Computed values

| Crystal | Case | Method | Remark | Result |
|---|---|---|---|---|
| amorphous InGaZnO4 (cooled at 3 K/ps) | Zn atom (with a share of the trapped electrons; neighbours O at 1.93, 2.05 and 2.20 Å; nearest metal Ga at 2.39 Å; 4.01 Å from the defect) at interstitial H (charge -1; as a hydroxyl; nearest metals Ga at 2.4 Å, Zn at 2.5 Å, Zn at 2.6 Å, In at 2.7 Å and In at 2.8 Å) | r²SCAN ΔSCF | not checked against measurements; a learned potential made the glass; metals trap two of the electrons, and in HSE06 such forms are almost never as stable as charge +1; includes a lasting rearrangement of the glass; without the cell's charged background, about 0.2 eV higher per unit of positive charge | core-level Zn 2p binding-energy shift (relative to its element's mean in the defect-free film) 0.12 eV |
| amorphous In-Zn oxide (In:Zn = 1:3) | Zn atom (with a share of the trapped electrons; neighbours O at 1.95 and 1.96 Å; nearest metal In at 2.72 Å; 1.53 Å from the defect) at an O vacancy holding one H (charge -1; as H on metal; the missing O was bonded to 1 In and 3 Zn; nearest metals Zn at 1.5 Å, Zn at 2.0 Å, Zn at 2.1 Å, In at 2.1 Å and In at 3.5 Å) | r²SCAN ΔSCF | not checked against measurements; a learned potential made the glass; it may ionize in a larger cell; metals trap two of the electrons, and in HSE06 such forms are almost never as stable as charge +1; without the cell's charged background, about 0.2 eV higher per unit of positive charge | core-level Zn 2p binding-energy shift (relative to its element's mean in the defect-free film) 0.26 eV |
| zinc oxide (ZnO) | nitrogen substitutional on oxygen neighboring a fluorine substitutional on oxygen, charge 0, atom: Zn with 1 N at 1.88 Å, 2 O at 1.96 Å and 1 F at 2.32 Å, 1.9 Å from the defect | r²SCAN ΔSCF | such values missed their lab check, which had only other elements | core-level Zn 2p binding-energy shift (relative to the perfect crystal) -0.02 eV; initial-state part of the Zn 2p shift (relative to the perfect crystal) 0.29 eV; final-state (screening) part of the Zn 2p shift (relative to the perfect crystal) -0.31 eV |
| non-crystalline In–Ga–Zn oxide with [In]:[Ga]:[Zn] = 1:1:2 | Zn atom (with a share of the trapped electrons; neighbours O at 1.93, 2.01 and 2.04 Å; nearest metal Zn at 2.47 Å; 2.51 Å from the defect) at interstitial H (charge -1; as a hydroxyl; nearest metals Ga at 2.3 Å, Zn at 2.4 Å, Zn at 2.5 Å, Ga at 2.6 Å and In at 2.8 Å) | LAK ΔSCF on r²SCAN geometries | not checked against measurements; a learned potential made the glass; metals trap two of the electrons, and in HSE06 such forms are almost never as stable as charge +1; includes a lasting rearrangement of the glass; without the cell's charged background, about 0.2 eV higher per unit of positive charge | core-level Zn 2p binding-energy shift (relative to its element's mean in the defect-free film) -0.06 eV |
| amorphous In-Ga-Zn oxide (In:Ga:Zn = 1:1:4) | Zn atom (with a share of the trapped electrons; neighbours O at 1.91, 2.01 and 2.04 Å; nearest metal Ga at 2.50 Å; 3.28 Å from the defect) at interstitial H (charge -1; as a hydroxyl; nearest metals Zn at 2.5 Å, Zn at 2.5 Å, Zn at 2.5 Å, Zn at 2.6 Å and Zn at 3.1 Å) | HSE06 ΔSCF on r²SCAN geometries | not checked against measurements; a learned potential made the glass; metals trap two of the electrons, and in HSE06 such forms are almost never as stable as charge +1; without the cell's charged background, about 0.2 eV higher per unit of positive charge | core-level Zn 2p binding-energy shift (relative to its element's mean in the defect-free film) -0.13 eV |
| amorphous Ga-Zn-O with Ga:Zn = 1:5 | Zn atom (with a share of the trapped electrons; neighbours O at 2.05, 2.07 and 2.21 Å; nearest metal Zn at 2.50 Å; 2.33 Å from the defect) at interstitial H (charge -1; as a hydroxyl; nearest metals Zn at 2.3 Å, Zn at 2.4 Å, Ga at 2.5 Å, Zn at 2.5 Å and Zn at 2.6 Å) | LAK ΔSCF on r²SCAN geometries | not checked against measurements; a learned potential made the glass; it may ionize in a larger cell; metals trap two of the electrons, and in HSE06 such forms are almost never as stable as charge +1; includes a lasting rearrangement of the glass; without the cell's charged background, about 0.2 eV higher per unit of positive charge | core-level Zn 2p binding-energy shift (relative to its element's mean in the defect-free film) -0.08 eV |